Calculated properties

CdO (space group Fm-3m), -1.5% uniaxial strain along [001] by vdW-DF3-opt2 -> calculated band-gap energy 0.00 eV [experimental value: unstrained CdO (Fm-3m): optical gap 2.3 eV (direct)]
tetragonal Ti2MoGe2 (space group P4/mbm, #127) by DFT (PBEsol) -> calculated band-gap energy 0.00 eV